At the HSE06 level, BaSrAuP in F4̄3m shows an elastic constant C44 of 16.85 GPa, a Poisson's ratio (Hill average) of 0.268, a longitudinal speed of sound in a polycrystal of 3.377 km/s, a transverse speed of sound in a polycrystal of 1.903 km/s and an elastic Debye temperature of 205.8 K.
At the MACE-MPA-0 (machine-learned potential) level, TaRhCoZn in I4̄m2 shows an elastic constant C44 of 104.1 GPa, a Poisson's ratio (Hill average) of 0.351, a longitudinal speed of sound in a polycrystal of 5.154 km/s, a transverse speed of sound in a polycrystal of 2.471 km/s and an elastic Debye temperature of 343.3 K.
According to HSE12s, Sr₂CaInO in P4/mmm has an elastic constant C44 of 46.55 GPa, a Poisson's ratio (Hill average) of 0.200, a longitudinal speed of sound in a polycrystal of 4.516 km/s, a transverse speed of sound in a polycrystal of 2.765 km/s and an elastic Debye temperature of 304.3 K.
At the PET-OMAD-S (machine-learned potential) level, V₄AlC₂P in P6̄m2 shows an elastic constant C44 of 161.6 GPa, a Poisson's ratio (Hill average) of 0.236, a longitudinal speed of sound in a polycrystal of 8.126 km/s, a transverse speed of sound in a polycrystal of 4.774 km/s and an elastic Debye temperature of 702.9 K.
At the WC level, CdPbN₂ in I4̄2d shows an elastic constant C44 of 56.45 GPa, a Poisson's ratio (Hill average) of 0.352, a longitudinal speed of sound in a polycrystal of 4.271 km/s, a transverse speed of sound in a polycrystal of 2.041 km/s and an elastic Debye temperature of 264.5 K.
At the SevenNet-l3i5 (machine-learned potential) level, WMoPt₄ in P4/mmm shows an elastic constant C44 of 72.37 GPa, a Poisson's ratio (Hill average) of 0.402, a longitudinal speed of sound in a polycrystal of 4.212 km/s, a transverse speed of sound in a polycrystal of 1.702 km/s and an elastic Debye temperature of 229.1 K.
At the PBEsol level, GaAl4N2As3 in I-4m2 shows an elastic constant C44 of 63.22 GPa, a Poisson's ratio (Hill average) of 0.301, a Vickers hardness (empirical estimate) of 6.996 GPa, a longitudinal speed of sound in a polycrystal of 6.180 km/s, a transverse speed of sound in a polycrystal of 3.297 km/s and an elastic Debye temperature of 428.4 K.
At the Stillinger-Weber (force field) level, Cd₃HgS₂Se₂ in R3m shows an elastic constant C44 of 29.09 GPa, a Poisson's ratio (Hill average) of 0.265, a longitudinal speed of sound in a polycrystal of 4.082 km/s, a transverse speed of sound in a polycrystal of 2.308 km/s and an elastic Debye temperature of 256.9 K.